Calculations on Al8NP7 (P-4m2) with r2SCAN (remark: without LO-TO splitting) yield an ω_max(Γ) of 544 cm-1.